Computed values

compound  symmetry  theory  result
triclinic PbC2NH8I2Br  P1  r2SCAN with spin-orbit coupling  spin splitting at the bottom of the conduction band with the r2SCAN meta-GGA 244 meV; linear-in-k spin-splitting parameter of the conduction band edge from r²SCAN 2.22 eV Å; Rashba contribution to the spin texture at the conduction band edge (r2SCAN) 47 %; fraction of the CBM spin texture along a single axis (r2SCAN) 54 %; overall single-axis fraction of the CBM spin texture (r2SCAN) 51 %; valley splitting at the valence band maximum (r2SCAN) 0.000 meV
Ir4Sb9As3  R3  r2SCAN with spin-orbit coupling  spin splitting at the bottom of the conduction band with the r2SCAN meta-GGA 29 meV; valley splitting at the valence band maximum (r2SCAN) 0.000 meV
Pb2BiAsF4  P3m1  r2SCAN with spin-orbit coupling  spin splitting at the bottom of the conduction band with the r2SCAN meta-GGA 136 meV; linear-in-k spin-splitting parameter of the conduction band edge from r²SCAN 2.23 eV Å; Rashba contribution to the spin texture at the conduction band edge (r2SCAN) 100 %; fraction of the CBM spin texture along a single axis (r2SCAN) 50 %; overall single-axis fraction of the CBM spin texture (r2SCAN) 50 %; valley splitting at the valence band maximum (r2SCAN) 0.000 meV